[PET-MAD-S 1.6 (machine-learned potential)] GeSSe (space group Pc): B0 = 23 GPa